Computed values

We ran HSE06 hybrid DFT on CmO$_{2}$ in Fm$\bar{3}$m and found that its largest spin moment on one atom is 5.878 μB.